We ran TASK on O vacancy near the amorphous Al$_2$O$_3$/amorphous InGaZnO$_4$ interface (d$_{int}$ = 6.4 Å (in a-InGaZnO$_4$, from interface #1)) (remark: one site in one model; shallow levels aren't counted; the defect moves or rebonds away from this site; a lower structure may be missing) and found that its thermodynamically stable charge state with E$_F$ at the valence band maximum of amorphous InGaZnO$_4$ is 2 e and its equilibrium defect charge in the n-type limit, E$_F$ = E$_C$ of amorphous InGaZnO$_4$ is 0.00 e.

When W substituting for Ga together with added F near the amorphous SiO$_2$/amorphous InGaZnO$_4$ interface (structural model 2) (d$_{int}$ = 2.5 Å (in a-InGaZnO$_4$, from interface #1)) is calculated with HSE06 (remark: one site in one model; shallow levels aren't counted; includes a wider rearrangement of the stack), the thermodynamically stable charge state with E$_F$ at the valence band maximum of amorphous InGaZnO$_4$ is 2 e and the equilibrium defect charge in the n-type limit, E$_F$ = E$_C$ of amorphous InGaZnO$_4$ is 1 e.